| formula | symmetry | method | result |
|---|---|---|---|
| rhombohedral YSc3GaN5 | R3m, No. 160 | PET-OMat-S (machine-learned potential) | lowest zone-center optical phonon frequency (negative if imaginary) 71.03 1/cm; average lattice thermal conductivity at 300 K 4.865 W/(m K); lattice thermal conductivity κ_⊥ (normal to c) at 300 K 5.885 W/(m K); c-axis lattice thermal conductivity at 300 K 2.827 W/(m K); average lattice thermal conductivity of the isotopically pure crystal at 300 K 4.872 W/(m K) |
| tetragonal Cu5InTe | P4/mmm, No. 123 | MACE-MPA-0 (machine-learned potential) | lowest zone-center optical phonon frequency (negative if imaginary) 67.58 1/cm |
| Hf2PdAg3 | P4mm | PET-OMAD-S (machine-learned potential) | lowest zone-center optical phonon frequency (negative if imaginary) 75.67 1/cm |
| Ta2NbCN2 | Cm | GGA-PBEsol | lowest zone-center optical phonon frequency (negative if imaginary) 154.2 1/cm; e-ph coupling constant 0.307; electronic mean free path at T = 300 K 6.476 nm |